Ga4AlP5 (Imm2) by r²SCAN (remark: doubtful) -> conduction-band effective mass 0.34 m0
Sb3GaP4 (P3m1) by HSE06 -> conduction-band effective mass 0.45 m0
Ag2Al2Se2TeS (P1) by PBEsol -> conduction-band effective mass 0.15 m0
Pb8SSe3Te4 (R-3m, no. 166) by r²SCAN -> conduction-band effective mass 0.16 m0